Computed values

Crystal & System & Functional & Remark & Reaction energy (electronic) [eV] & Gibbs free energy change at 200 °C for gaseous reactants and products each at 1 bar [eV] & Gibbs free energy change at 300 °C for gaseous reactants and products each at 1 bar [eV] & Gibbs free energy change at 400 °C for gaseous reactants and products each at 1 bar [eV] \\
\hline
gas–solid reaction Co(CH2CHCH2)(CO)3(g) + 9/2 O2(g) → Co(s) + 6 CO2(g) + 5/2 H2(g), written per Co(CH2CHCH2)(CO)3 molecule & - & optB88-vdW//rev-vdW-DF2 & this method missed its lab check, putting depositions too far uphill & -18.97 & -20.61 & -20.90 & -21.18 \\
reaction Ru(acac)2(CO)2(g) + AlH(CH3)2(g) → RuAl(s) + 2 CHCCCH(g) + 6 CO(g) + 17/2 H2(g) & acac: acetylacetonate & RPBE//rev-vdW-DF2 & this method missed its lab check, putting depositions too far uphill & 14.79 & 3.11 & 1.12 & -0.88 \\
reaction Zr(CH3O)(MeCp)2(CH3)(g) + 2 SiH4(g) → ZrSi2(s) + 2 cyclo[C(CH2)CHCHCHCH](g) + 1/2 C2H2(g) + CO(g) + 15/2 H2(g) & - & optB88-vdW//rev-vdW-DF2 & this method missed its lab check, putting depositions too far uphill & 7.33 & 1.47 & 0.46 & -0.56 \\
reaction Ni(EtCp)2(g) + Si2H6(g) → NiSi2(s) + 2 cyclo[C(CHCH3)CHCHCHCH](g) + 4 H2(g) & - & rev-vdW-DF2 & this method missed its lab check, putting depositions too far uphill & -0.11 & -2.80 & -3.28 & -3.76 \\